Compound & Symmetry & System & Theory & Remark & Result & expt. \\
\hline
beta-F2Sn & - & (001) surface plane, 16.5 Å thick layer & PBE & - & electron affinity 2.01 eV & - \\
tetragonal AlNaSi & P4/nmm & (100) surface plane, 16.4 Å thick layer & PBEsol & - & work function 3.40 eV & - \\
orthorhombic Cl2KNa & Cmcm & - & LDA & doubtful: it includes the strain energy of another functional's geometry & formation energy -1.91 eV per atom & - \\
cubic HgIn4MgS8 & F-43m & gold replacing mercury, 1 of 4 replaced & LDA & doubtful: the moment doesn't fit the electron count, so bands are partly filled on this k-mesh & computed widest gap near the Fermi level 0.510 eV; computed gap between filled and empty levels 0.000 eV & - \\
trigonal CdHg2S3 & P3m1 & indium replacing cadmium, 1 of 4 replaced & SevenNet-l3i5 (machine-learned potential) & - & substitution energy 0.11 eV & - \\
WMo3Se2Te6 & P-6m2 & Br substituting for Se, 1 in 6 & PET-OMat-S (machine-learned potential) & doubtful: it includes the strain energy of another functional's geometry & substitution energy 0.64 eV & - \\
rhombohedral Li2NbO6Ta & R3 & - & MACE-MPA-0+D3(BJ) (machine-learned potential) & - & shear modulus (Hill average) 76.27 GPa; Young's modulus (Hill average) 188.6 GPa; energy of mixing from LiNbO3 and LiTaO3 in the R3c structure -6.311 meV/atom; Poisson's ratio (Hill average) 0.236; longitudinal speed of sound in a polycrystal 6.076 km/s; transverse speed of sound in a polycrystal 3.571 km/s & - \\
β-Ga2O3 & - & (100) surface plane, 11.9 Å thick layer & PBE & - & computed smallest direct gap 2.293 eV & bulk Ga2O3 (β, monoclinic, C2/m): smallest direct gap = 4.76 eV \\
MoSeTe & - & two-dimensional (2D) nanosheet & r2SCAN & doubtful & ionization energy 5.31 eV & - \\
monoclinic MgS4SeZn4 & Cm & neutral vacant zinc site (site 4 of 4), calculated in a cell of 30 atoms & PBEsol & doubtful: the moment doesn't fit the electron count, so bands are partly filled on this k-mesh & net spin moment of the cell 0.853 μB; largest spin moment on one atom 0.113 μB & - \\
rhombohedral GeO8Sn2Ti & R3m & - & WC & - & computed band gap 2.31 eV & - \\
NaBaPbReO6 & F-43m & - & PBEsol & - & highest zone-centre vibration of the computed cell 836.3 cm⁻¹ & - \\
rhombohedral GaInS2 & R3m & two-dimensional (2D) nanosheet, 2 ML & PBE+D3 & doubtful & electron affinity 4.34 eV & - \\
rhombohedral BrClNa2 & R-3m & neutral antisite chlorine on the bromine sublattice, calculated in a cell of 28 atoms & HSE06 & - & computed widest gap near the Fermi level 5.886 eV; computed gap between filled and empty levels 5.886 eV & - \\
trigonal LaO3Y & P3m1 & (11-20) surface plane, 3.8 Å thick layer & PBE0@PBE & - & computed band gap 5.05 eV & - \\
trigonal Ge5Si6Sn & P3m1 & aluminum replacing silicon (site 3 of 6), 5.56% Al substitution & PBEsol & - & density of states within about 0.4 eV of the Fermi level 0.092 states/eV per atom & - \\
Bi3SbSe3Te3 & Cm & sheet, 1 layer & PBE+D3(BJ) & doubtful & electron affinity 4.55 eV & - \\
LiCdGa2 & P2/m & neutral Li vacancy (site 2 of 2), 24-atom cell & PBEsol & - & mean outward shift of the defect site's first shell of neighbours -0.064 Å; largest shift of a host atom 0.316 Å & - \\
Sn3PbS4 & Pm-3m & - & r2SCAN & - & density 5.726 g/cm³; mean distance to the nearest neighbour 2.927 Å; lattice constant a 5.853 Å; mean distance from Pb to its 6 nearest neighbours 2.927 Å; mean distance from Sn to its 6 nearest neighbours 2.927 Å & - \\
diamond cubic Si & - & - & PBEsol & - & bulk modulus 94 GPa & bulk modulus = 98.8 GPa (isothermal) \\
W2B & I4/mcm & neutral H interstitial, 24-atom cell & PBEsol & - & density of states within about 0.4 eV of the Fermi level 0.518 states/eV per atom & - \\
tetragonal BaCl4F4Sr3 & I4mm & - & PBE & - & hole mass (harmonic mean over directions) 2.108 m_e; shear modulus (Hill average) 20.29 GPa; Young's modulus (Hill average) 52.85 GPa; highest zone-centre vibration of the computed cell 310.3 cm⁻¹; energy of mixing from BaFCl and SrFCl in the P4/nmm structure 10.38 meV/atom; Poisson's ratio (Hill average) 0.302 & - \\
orthorhombic NbO4V & Imm2 & (100) surface plane, 6.0 Å thick layer & PBEsol & doubtful: it includes the strain energy of another functional's geometry & surface energy 0.51 J/m² & - \\
MoRuSi & F-43m & (110) surface, 4.1 Å film & r2SCAN & - & surface energy 2.47 J/m² & - \\